DFT results

LaCo2B2 [I4/mmm, No. 139]
functional: SG4
ρλ figure of merit for c-axis transport: 10.74 10⁻¹⁶ Ω m²

Si6GeCSn4 [C2, No. 5]
functional: r2SCAN
calculated E_g: 0.0 eV

Zn3In2Te2 [R-3m, No. 166]
functional: SevenNet-0 (machine-learned potential)
remark: doubtful: it relaxed to a cell whose proportions differ from the given one's by over 8%
elastic stiffness constant C44: 7.64 GPa
Poisson's ratio (Voigt–Reuss–Hill average): 0.427
longitudinal wave velocity of the polycrystalline aggregate: 2.317 km s⁻¹
transverse wave speed c_T in a polycrystalline solid: 0.825 km s⁻¹
θ_D from elastic constants: 93.91 K

Hf5Te [C2/m]
functional: r2SCAN
DOS near E_F (about ±0.2 eV): 0.731 states/eV per atom

MgPb3Sn2Se6 [C2/m, No. 12], under 4 GPa pressure
functional: HSE06
calculated E_g: 0.3 eV

KO2Cl [Cmcm, No. 63]
functional: r2SCAN+D4
remark: without LO-TO splitting
top zone-centre optical mode: 825 cm⁻¹

HfPtO4 [I41md]
functional: HSE06
calculated direct band gap: 2.856 eV

BeCu2SiTe4 [I-42m, No. 121]
functional: PET-OMAD-S (machine-learned potential)
cell volume per atom: 25 Å³ per atom

PbMgZn2Se2Te2 [Cm, No. 8]
functional: r2SCAN
cell volume per atom: 27 Å³ per atom

CdMgZn3S2Te3 [Cm, No. 8]
functional: r2SCAN+rVV10
electron effective mass: 0.16 mₑ

TaNbSi2C4 [P3m1], -1.5% biaxial strain in the (10-10) plane
functional: r2SCAN
cell length c: 10.90 angstrom
ρ: 6.523 g/cm^3
nearest-neighbor distance averaged over all atoms: 1.939 angstrom
distance from silicon to the closest atom in its first coordination shell: 1.897 angstrom
longest Si bond length in the first coordination shell: 1.939 angstrom
lattice strain perpendicular to the (10-10) planes: 0.866 %

RbCsAu4P2 [I-4m2, No. 119]
functional: HSE06
calculated E_g: 1.5 eV

Ga3AlSb3As [Pm]
functional: HSE06
calculated E_g: 0.3 eV

Mg2Zn3S4Te [R3m, No. 160]
functional: r2SCAN+SOC
remark: doubtful: it includes the strain energy of another functional's geometry
formation energy per atom: -1.1 eV atom⁻¹

Au [Fm-3m], -3% biaxial strain in the (111) plane
functional: N12
remark: doubtful
strain energy: 20.00 meV/atom

AuGaSSe [R3m, No. 160], in the InGaSSe lattice
functional: r2SCAN+D3(BJ)
remark: without LO-TO splitting
top zone-centre optical mode: 294 cm⁻¹